Calculated properties

According to r2SCAN+rVV10, the reaction O-H* + HfCp(NMe2)3 → O-Hf(C5H5)(NMe2)2* + HNMe2 (HfCp(NMe2)3 = (cyclopentadienyl)tris(dimethylamido)hafnium) at a full inhibitor layer of hexafluoroacetylacetone (enol) (bound by Hhfac + OH* → C5HO2F6* + H2O; 2.5 per nm²), less one molecule per cell, on amorphous HfO2 with 6.7 OH per nm² (1.19 nm² cell) (remark: not checked against measurements; one patch of a glass that a learned potential made; the reference layer relaxed to a lower form) has an E(adsorbed products) − E(separated reactants) of -1.20 eV and an E(separated products) − E(separated reactants) of -0.32 eV.